| formula | symmetry | case | lab value | theory | remark | result |
|---|---|---|---|---|---|---|
| ordered In0.6Ga0.4P0.4Sb0.6 | #5 | Zn_Ga center, 1/6 substitution | - | r2SCAN+rVV10 | - | substitution energy 0.69 eV |
| VSi2O6(001) slab | #15 | 10.0 Å thin film | - | HSE06 | doubtful: the run may have ended in a false, metastable or unconverged electronic or spin state | density of states within about 0.2 eV of the Fermi level 0.142 states/eV per atom; spin polarisation near the Fermi level 100 % |
| Sb3AsS6 | #26 | two-dimensional (2D) nanosheet, number of layers: 2 | - | HSE06+D3(BJ) | - | calculated band gap 1.40 eV |
| Sn2Cd3SeTe4 | #139 | - | - | HSE06 | - | calculated band gap 0.00 eV |
| SrPbCdO2Cl2 | #8 | Se_Cl center (next to 2 Cd and 2 Sr), 1/8 substitution | - | r²SCAN | - | substitution energy 2.67 eV |
| RbBeCl3 | #12 | Ba_Rb center, 1/6 substitution | - | MS-PBEl | doubtful: it includes the strain energy of another functional's geometry | substitution energy 1.59 eV |
| Ti2NbAl3(11-20) slab | #164 | 4.5 Å thin film | - | SevenNet-l3i5 (machine-learned potential) | - | surface energy 1.22 J/m² |
| TlGeF2Br | #2 | v_Br[0] center, supercell size: 30 atoms | - | r²SCAN | - | net spin moment of the cell 1 μB; largest spin moment on one atom 0.118 μB |
| Ca4IrCu | #15 | Ca_Cu[0] center, 24-atom cell, chemical potentials of the pure elements | - | r2SCAN+SOC | - | defect formation energy 1.71 eV |
| SrAl2As2(11-20) slab | #194 | 4.0 Å thin film | - | MACE-MPA-0 (machine-learned potential) | - | surface energy 0.56 J/m² |
| Mg3ZnO4 | Imm2 | (100) surface, 8.7 Å film | - | r²SCAN | - | ionization potential 5.29 eV |
| NbV4Mn5(101) slab | #123 | 11.3 Å thin film | - | PBEsol | - | work function 4.04 eV |
| Ba2RhNi2(11-20) slab | #166 | 4.2 Å thin film | - | PBEsol | - | density of states within about 0.2 eV of the Fermi level 0.946 states/eV per atom |
| Co3PdNi3 | #146 | v_Pd[0] center, supercell size: 28 atoms | - | SOGGA | - | density of states within about 0.4 eV of the Fermi level 1.238 states/eV per atom; spin polarisation near the Fermi level -66.92 %; net spin moment of the cell 29.22 μB; largest spin moment on one atom 1.775 μB |
| Hf2CN | #129 | - | - | r²SCAN | - | lattice constant a 3.237 Å; lattice constant c 9.210 Å; density 13.18 g/cm³; mean distance to the nearest neighbour 2.249 Å; shortest distance between two atoms 2.207 Å |
| La4InTe3 | #139 | v_Te[0] center (site 1 of 2), supercell size: 32 atoms | - | HSE12s | - | density of states within about 0.4 eV of the Fermi level 0.433 states/eV per atom |
| NaCd4As3 | R-3m | Al substituting for Cd (3-fold site), 1 in 16 | - | PBEsol | doubtful | substitution energy -0.12 eV |
| Zn3Al(110) slab | #123 | 9.8 Å thin film | - | LDA | doubtful: it includes the strain energy of another functional's geometry | surface energy 1.21 J/m² |
| Hf5MnRh4(110) slab | #123 | 6.8 Å thin film | - | HSE06 | - | largest spin moment on one atom 3.810 μB |
| TiGeO4 | Cm | - | - | DD-r2SCANH | - | calculated widest gap near the Fermi level 5.027 eV; calculated gap between filled and empty levels 5.027 eV |
| Sc2FeSi2 | C2/m | - | - | HSE06 | - | calculated band gap 0.00 eV |
| fluorite-type CoSi2 | - | Ge_Co center, 1/8 substitution | - | LDA | doubtful: it includes the strain energy of another functional's geometry | substitution energy 2.89 eV |
| Ca2SnS4 | #55 | v_Ca[0] center, supercell size: 28 atoms | - | r²SCAN | - | mean outward shift of the defect site's first shell of neighbours 0.048 Å; largest shift of a host atom 0.159 Å |
| Ti6Ru5Ir(001) slab | #71 | 6.5 Å thin film | - | MS-PBEl | - | work function 4.48 eV |
| Hf4Co2Ni2SiGe7 | Cm | - | - | r²SCAN | - | mean distance from Si to its 3 nearest neighbours 2.349 Å; mean distance from Ge to its 3 nearest neighbours 2.422 Å |
| Au5Ag4Al(110) slab | #123 | 6.2 Å thin film | - | HSE06 | doubtful: it includes the strain energy of another functional's geometry | surface energy 0.91 J/m² |
| Ag3Cu7(110) slab | #47 | 4.0 Å thin film | - | r²SCAN | doubtful: the cells may differ in a second way, such as a distortion that only some of them made, so their differences needn't come from the stated change | surface energy 1.33 J/m² |
| Li2BaMnV2O8 | #147 | Li_i[0] center, supercell size: 42 atoms | - | N12 | doubtful: the moment doesn't fit the electron count, so bands are partly filled on this k-mesh | net spin moment of the cell 15.74 μB; largest spin moment on one atom 4.353 μB |
| GaAlP2 | R-3m | (11-20) surface, 9.6 Å film | - | LDA | - | ionization potential 5.33 eV |
| SnO2(001) slab | #227 | 4.5 Å thin film | SnO2 (P42/mnm): band gap 3.5 eV (n-type electrode) | HSE06@PBE | - | calculated band gap 2.83 eV |
| K2PdTe2 | #12 | K_Te[0] center, supercell size: 35 atoms | - | r²SCAN | - | mean outward shift of the defect site's first shell of neighbours 0.114 Å; largest shift of a host atom 0.405 Å |
| Cd3S2Te | #43 | - | - | HSE06 | - | calculated widest gap near the Fermi level 1.641 eV; calculated gap between filled and empty levels 1.641 eV |